DFT results

1. BaHf₂O₆Sr in Pmm2, (100)-plane biaxial strain: +2%: PBE (remark: doubtful) shortest Sr–neighbor distance in the first coordination shell 2.777 Å, maximum first-shell bond length around strontium 3.180 Å